DFT results

Q: What does HSE06-D3(BJ)//r²SCAN+rVV10 give for the reaction CH3* + H* → CH4(g) (recombinative desorption) at two neighbouring atoms of a step's edge (Si-CH3 and Si-H) on otherwise H-covered Si(001)-2×1 with unrebonded SB steps (4.73 nm² cell) (remark: r2SCAN+rVV10 missed its lab check on barriers; a spin crossing wasn't calculated; a state with two lone dangling bonds may have a lower, spin-polarized form)?
A: The activation energy is 2.99 eV.

Q: What does rev-vdW-DF2//r²SCAN+rVV10 give for the reaction O-H* + MoCp2H2 → O-MoH2(C5H5)* + CpH (MoCp2H2 = bis(cyclopentadienyl)dihydridomolybdenum) on methylated amorphous SiO2 with 2.8 × 10¹⁴ Si-CH3/cm² and 1.4 × 10¹⁴ OH/cm² (SiOCH model) (A = 1.45 nm² per cell) (remark: r2SCAN+rVV10 missed its lab check on barriers; one patch of a glass that a learned potential made; the slab may have a lower form)?
A: The activation barrier relative to the adsorbed state is 1.71 eV and the TS energy relative to separated reactants is 0.90 eV.